HSE06 gives Ca2AsH [P4/nmm] a volumetric mass density of 3.232 g/cm³, an average distance from each atom to its closest neighbor of 2.442 angstrom, a cell parameter a of 4.418 angstrom, a unit-cell parameter c of 8.218 angstrom and a mean bond length between the As site and its 14 nearest neighbours of 3.240 angstrom.